Simulation summary

HSE06 hybrid DFT run on EuNaAs2O7 (space group C2) finished: theoretical minimum direct band gap = 3.85 eV